Computed values

According to rev-vdW-DF2, the decomposition of surface-bound NHNH to surface-bound NHN and hydrogen adatom on Ir(111) (remark: this method missed its lab check) has an energy barrier for the surface reaction from the adsorbed initial state of 0.87 eV and a transition-state level on the energy profile, with the gas-phase reactant as zero of -1.28 eV.

At the RPBE//rev-vdW-DF2 level, the bond-breaking step that turns adsorbed NHNH into adsorbed NHN plus hydrogen adatom on N/Ti-terminated TiN(100) shows an energy barrier for the surface reaction from the adsorbed initial state of 1.58 eV and a transition-state level on the energy profile, with the gas-phase reactant as zero of 0.26 eV.

According to RPBE//rev-vdW-DF2, the bond-breaking step that turns adsorbed CH$_{3}$Cl into adsorbed CH$_{3}$ plus chlorine adatom on Ni/Si-terminated NiSi(111) (remark: the reactant is unbound in this method, so this means little) has an energy barrier for the surface reaction from the adsorbed initial state of 0.46 eV.

According to optB88-vdW//rev-vdW-DF2, cleavage of hydrogen from surface-bound CH$_{3}$C(CH$_{2}$)CH$_{3}$, with CH$_{3}$C(CH$_{2}$)CH$_{2}$ and H both staying adsorbed, on θ-CuAl$_{2}$(001) terminated by aluminum (remark: the same calculation in rev-vdW-DF2 missed its lab check) has an energy barrier for the surface reaction from the adsorbed initial state of 1.19 eV and a transition-state level on the energy profile, with the gas-phase reactant as zero of 0.15 eV.

According to optB88-vdW//rev-vdW-DF2, the reaction NBN* → BN* + N* on Mo(110) (remark: the same calculation in rev-vdW-DF2 missed its lab check) has an energy barrier for the surface reaction from the adsorbed initial state of 0.98 eV.

At the r²SCAN+rVV10//rev-vdW-DF2 level, scission of surface-bound CCHCHCCHC into surface-bound CCHCHC and CHC on Rh(111) predosed with N to 4.0 atoms/nm² (1.01 nm² cell) (remark: the same calculation in rev-vdW-DF2 missed its lab check on clean surfaces' barriers; the layer rearranges into a higher form than its reference, and a lower one may exist; the slab's lower magnetic state isn't used) shows an energy barrier for the surface reaction from the adsorbed initial state of 1.72 eV.

According to optB88-vdW//rev-vdW-DF2, the reaction CH3Cl* → CH3* + Cl* on Si-terminated NiSi2(111) (remark: the same calculation in rev-vdW-DF2 missed its lab check) has an energy barrier for the surface reaction from the adsorbed initial state of 0.81 eV and a transition-state level on the energy profile, with the gas-phase reactant as zero of 0.50 eV.

At the RPBE//rev-vdW-DF2 level, the reaction (CH3)2NNH2* → N(CH3)2* + NH2* on Ru(0001) precovered with 1.9 (EtCp) per nm² (1.59 nm² cell) (remark: the reactant is unbound in this method, so this means little) shows an energy barrier for the surface reaction from the adsorbed initial state of 0.45 eV.

According to rev-vdW-DF2, the reaction Al(CH3CH(CH2)CH3)2(Cp)* → Al(CH3CH(CH2)CH3)(Cp)* + CH3CH(CH2)CH3* on Al-terminated Al3Ti(110) (remark: this method missed its lab check; the path may rise further; only an estimate, as no saddle converged) has an energy barrier for the surface reaction from the adsorbed initial state of 0.76 eV and a transition-state level on the energy profile, with the gas-phase reactant as zero of -0.11 eV.

According to r²SCAN+rVV10//rev-vdW-DF2, the reaction N2* → 2 N* on Si-terminated CoSi2(111) (remark: the same calculation in rev-vdW-DF2 missed its lab check; the surface itself rearranges; a much lower path may exist) has an energy barrier for the surface reaction from the adsorbed initial state of 2.14 eV and a transition-state level on the energy profile, with the gas-phase reactant as zero of 2.04 eV.

At the r²SCAN+rVV10//rev-vdW-DF2 level, the surface reaction C4(star, ad) → CCC(ad) + C(ad) on the Si-terminated TaSi$_{2}$(10-12) slab (star-C4: three bare carbon atoms around a fourth) (remark: the same calculation in rev-vdW-DF2 missed its lab check; the surface itself rearranges) shows an energy barrier for the surface reaction from the adsorbed initial state of 0.98 eV.

At the rev-vdW-DF2 level, AlH$_{2}$I* -> AlHI* + H* on γ-TiAl(110) with Al termination (remark: this method missed its lab check; a bond is so stretched that an adsorbate may be little more than its pieces) shows an energy barrier for the surface reaction from the adsorbed initial state of 0.15 eV.